First-principles data

subsurface interstitial F under the Ni-terminated δ-Ni2Si(100) surface, axes b < a < c, 1.9 F atoms/nm², most stable site 2.15 to 4.3 Å deep
functional: rev-vdW-DF2
remark: this method missed its lab check on pure metals; the clean slab may be magnetic; metastable, as a structure with a displaced host atom lies lower
absorption energy of fluorine with respect to gaseous HF minus half a molecule of H₂ (negative values are exothermic): 3.30 eV

zircon-type hafnium orthosilicate, Al_Si-P_Si complex, charge 0, atom: O with 1 P at 1.55 Å and 2 Hf at 2.20 to 2.36 Å, 1.5 Å from the defect
functional: r²SCAN
ground-state Bader charge of O: -1.48 e
Bader charge difference Δq of O (defective minus pristine crystal): 0.00 e

one Br atom on free-standing monolayer h-BN with a four-atom hole (one B and its three neighbours)
functional: rev-vdW-DF2 on r2SCAN+rVV10 geometries
remark: barely checked against measurements
binding energy E_b at the lowest-energy site (with respect to the isolated atom, positive for binding): 1.57 eV
E_ads(½ Br₂) at the deepest site: -0.34 eV
ΔE_trap at the deepest site (relative to a pristine-sheet adatom, negative if trapped): -0.99 eV

O vacancy near the interface of Hf₀.₅Zr₀.₅O₂/SiO₂ on Si(001), 2.7 Å into the amorphous Hf0.5Zr0.5O2 from interface 2, the first interface of SiO2 with Hf0.5Zr0.5O2, at a site bonded to 1 Hf + 2 Zr
functional: r²SCAN
remark: one site in one model; shallow levels aren't counted; includes a wider rearrangement of the stack; a lower structure may be missing
equilibrium charge state at E_F = E_VBM of Si: 2 e
equilibrium defect charge for the Fermi level at E_C of Si: 0.00 e

a-Ga-Zn-O (cation ratio Ga:Zn = 5:1), O atom (bonded to 2 Ga and 1 Zn at 1.81 to 2.07 Å), melt-quench model no. 8, without defects
functional: r²SCAN
remark: such values missed their lab check; a learned potential made the glass
¹⁷O quadrupolar coupling constant C_Q: 4.79 MHz
electric-field-gradient (EFG) asymmetry η: 0.58

glassy In₂O₃, In atom (neighbours O at 1.99, 2.08, 2.11, 2.23 and 2.36 Å; nearest metal In at 3.24 Å; 2.27 Å from the defect) at an O vacancy (charge +2; the missing O was bonded to 3 In; nearest metals In at 2.3 Å, In at 2.3 Å, In at 2.6 Å, In at 3.0 Å and In at 3.5 Å)
functional: LAK on r2SCAN geometries
remark: such values missed their lab check, which had only other elements; a learned potential made the glass; includes a lasting rearrangement of the glass
¹¹⁵In quadrupolar coupling constant C_Q: -379 MHz
electric-field-gradient (EFG) asymmetry η: 0.57

magnesia (MgO), Al_Mg-Vac_Mg complex, charge +1, spin 1, about C2v symmetry, nucleus: Al with 6 O at 1.91 to 2.05 Å, part of the defect, 3.58 Å from the atom with the most spin
functional: HSE06
remark: the isotropic part lacks core polarization
a_iso(²⁷Al): -0.89 MHz
axial part b of the aluminum-27 hyperfine interaction (A∥ = A_iso + 2b): 0.21 MHz

a-Ga-Zn-O (cation ratio Ga:Zn = 1:1), Ga atom (with a share of the trapped electrons; neighbours O at 1.80 and 1.90 Å; H at 2.14 Å; nearest metal Zn at 2.35 Å; 1.85 Å from the defect) at an O vacancy holding one H (charge -1; as H on metal; the missing O was bonded to 2 Ga and 1 Zn; nearest metals Ga at 1.8 Å, Ga at 1.8 Å, Zn at 2.4 Å, Zn at 3.0 Å and Zn at 3.3 Å)
functional: r²SCAN
remark: a learned potential made the glass; metals trap two of the electrons
additional s electron count in the atom's sphere compared with its defect-free value: 0.21

m-zirconium oxide, Cl_O-Nb_Zr complex, charge +1, spin 1/2, on the O site with 3 Zr at a mean 2.09 Å, about C1 symmetry, nucleus: O with 1 Nb at 2.03 Å and 3 Zr at 2.16 to 2.29 Å, 2.03 Å from the atom with the most spin
functional: r2SCAN on HSE06 geometries
remark: in a test radical the isotropic part was over 25% off the all-electron value
¹⁷O A_iso: -6.07 MHz
¹⁷O dipolar hyperfine coupling T (A∥ = a_iso + 2T): -7.98 MHz

rutile TiO2 (P42/mnm), Cr on Ti's site, charge 0, spin 1, about C2 symmetry, nucleus: O with 2 Ti at 1.90 to 1.91 Å and 1 Cr at 2.08 Å, 2.08 Å from the atom with the most spin
functional: r2SCAN on HSE06 geometries
¹⁷O quadrupole coupling constant: -2.14 MHz
N↑ − N↓ in the atom's Voronoi cell: -0.005 electrons

bare Pd(111) surface, ordered monolayer of the amine C10H6F17N (R-NH2 → RNH2*, R = 1H,1H,2H,2H-perfluorodecyl), coverage 3.05 molecules nm⁻², 1 per surface cell
functional: optB88-vdW on rev-vdW-DF2 geometries
remark: not checked against measurements; r2SCAN+rVV10's magnetism here may be an artefact; noisy by about 0.05 eV
work function Φ of the uncoated substrate: 5.59 eV

a-InGaZnO (In:Ga:Zn = 1:1:2), Zn atom (neighbours O at 1.94, 2.01, 2.04 and 2.07 Å; nearest metal Zn at 2.89 Å; 5.28 Å from the defect) at an O vacancy (charge +1; the missing O was bonded to 2 Ga and 1 Zn; nearest metals Ga at 1.9 Å, Zn at 2.3 Å, Ga at 2.4 Å, Zn at 3.1 Å and Ga at 3.5 Å)
functional: LAK on r2SCAN geometries
remark: a learned potential made the glass; this form is never the stable one in HSE06
integrated s spin density within the atom's PAW sphere: 0.006 electrons
spin-up minus spin-down p occupancy of the atom's PAW sphere: 0.004 electrons
d spin density integrated over the atom's PAW sphere: 0.002 electrons

reaction Rh(CH2CHCHCH2)(Cp)* + O* → Rh(CH2CHCHCH2)* + cyclo[CH(O)CHCHCHCH]* on Rh(211) precovered with 7.9 O per nm², lateral cell area: 1.78 nm²
functional: RPBE//rev-vdW-DF2
remark: the layer rearranges into a higher form than its reference, and a lower one may exist; the surface itself rearranges; only an estimate, as no saddle converged
activation barrier with respect to the separately adsorbed reactants: 4.11 eV

Mo (Im-3m), cleavage through a sheet of Se on Mo sites in the (100) plane, 2.52 Se per nm² or 1 per 4 primitive cells of the plane, neutral cell, cut between atomic planes 1.58 Å apart
functional: r2SCAN+rVV10 on r2SCAN geometries
remark: not checked against measurements; r2SCAN probably overstates the clean faces' magnetism
relaxed work of separation W_sep (both surfaces combined): 6.17 J/m2

bare AlN(0001̄)-2×2 surface with Al adatoms, reaction GaH(g) → GaH* (adsorption of a growth species), lateral cell area of 1.00 nm²
functional: rev-vdW-DF2//r2SCAN+rVV10
remark: not checked against measurements; a bond of the slab itself opens
ΔE_ads (negative when energetically favorable): -2.07 eV

amorphous In-Zn oxide (In:Zn = 5:1), In atom (bonded to 5 O at 2.07 to 2.22 Å), defect-free, quenched sample 4
functional: HSE06 on r2SCAN geometries
remark: such values missed their lab check, which had only other elements; a learned potential made the glass; the sign means little, as η is near 1
¹¹⁵In quadrupolar coupling constant C_Q: 215 MHz

a-In-Ga-O (cation ratio In:Ga = 1:1), Ga atom (bonded to 5 O; 3.39 Å from the defect) at an O vacancy holding one H (charge +1; as H on metal; the missing O was bonded to 1 In and 2 Ga; nearest metals Ga at 1.6 Å, In at 2.2 Å, Ga at 2.8 Å, In at 3.4 Å and Ga at 3.6 Å)
functional: LAK on r2SCAN geometries
remark: such values missed their lab check; a learned potential made the glass; includes a lasting rearrangement of the glass
⁷¹Ga QCC (C_Q): 19.0 MHz

4H-carborundum, Be_Si-P_Si complex, 4H polytype, charge 0, spin 1/2, on the hexagonal site of Si and the quasi-cubic site of Si, about C1 symmetry, nucleus: C with 3 Si at 1.86 Å, with the most spin
functional: PBEsol on HSE06 geometries
isotropic ¹³C hyperfine coupling constant: 46.0 MHz
dipolar part of the ¹³C hyperfine interaction, (A∥ − A_iso)/2: 38.9 MHz
N↑ − N↓ in the atom's Voronoi cell: 0.426 electrons

solid Re(C7H11)(CO)3 (C7H11 has SMILES C=C(C)[CH-]C(=C)C), molecular crystal, sp. gr. P21/m, Z(primitive) = 2, assumed isotypic with the Mn analogue
functional: rev-vdW-DF2
remark: this method missed its lab check on differences between like compounds; melting and decomposition are ignored; this method overstates metal-organics' vapor pressures, on average over tenfold; this functional's sublimation energies depend on the pseudopotentials
log₁₀(P_sat/Pa) at 25 °C: -0.3
log₁₀(P_sat/Pa) at 75 °C: 2.0
log₁₀(P_sat/Pa) at 125 °C: 3.7
temperature for a sublimation pressure of 1 Torr: 351 K

gallium(III) nitride (GaN), Re_Ga, charge +1, spin 1/2, about Cs symmetry, nucleus: Ga with 4 N at 1.94 to 1.97 Å, 3.34 Å from the atom with the most spin
functional: r2SCAN on HSE06 geometries
e²qQ/h for ⁶⁹Ga: -4.10 MHz
N↑ − N↓ in the atom's Voronoi cell: 0.001 electrons

surface reaction CH₃N(C)CHCO_ads → CH₃N(C)CH_ads + CO_ads over Co(0001)
functional: r2SCAN+rVV10//rev-vdW-DF2
remark: the same calculation in rev-vdW-DF2 missed its lab check
forward activation barrier from the adsorbed reactant: 0.89 eV

a-In-Ga-O (cation ratio In:Ga = 3:1), O atom (bonded to 3 In and 1 Ga; 3.89 Å from the defect) at interstitial H (charge +1; as a hydroxyl; nearest metals In at 2.5 Å, In at 2.7 Å, In at 2.9 Å, In at 3.0 Å and In at 3.1 Å)
functional: HSE06 on r2SCAN geometries
remark: such values missed their lab check; a learned potential made the glass
¹⁷O quadrupolar coupling constant C_Q: 4.88 MHz

a-InGaZnO (In:Ga:Zn = 1:4:1), O atom (neighbours Ga at 1.86 Å (which has 5 O), Ga at 1.88 Å (5 O), Ga at 1.91 Å (5 O)), quenched, defect-free, sample ID 7, 1 eV broadening applied, energy calibrant: measured ZnO peak
functional: r2SCAN with half a core hole
remark: not checked against measurements; a learned potential made the glass
X-ray absorption cross section at the single peak of the oxygen K edge: 1.19 Mb

a-InGaZnO (In:Ga:Zn = 2:3:1), In atom (bonded to 4 O; 3.52 Å from the defect) at interstitial H (charge +1; as a hydroxyl; nearest metals Ga at 2.4 Å, Ga at 2.7 Å, Ga at 2.7 Å, Ga at 3.4 Å and In at 3.5 Å)
functional: HSE06 on r2SCAN geometries
remark: such values missed their lab check, which had only other elements; a learned potential made the glass
¹¹⁵In quadrupolar coupling constant C_Q: 203 MHz